| Crystal | Space group | Case | Method | Remark | Specific surface energy [J m⁻²] |
|---|---|---|---|---|---|
| orthorhombic NbSn (001) surface | Cmcm | 4.4 Å thick film | PET-OMat-S (machine-learned potential) | - | 1.42 |
| TiSi2-type Al2Ru (010) surface | - | 6.0 Å thick film | HSE06 | doubtful: it includes the strain energy of another functional's geometry | 2.70 |
| Ir2PdSi2 | P4/mbm | (100) surface, 17.5 Å film | BLYP | doubtful: it includes the strain energy of another functional's geometry | 1.49 |
| SrCaAu2Sn2 | P-3m1 | (11-20) surface, 4.8 Å film | r2SCAN | doubtful: it includes the strain energy of another functional's geometry | 0.79 |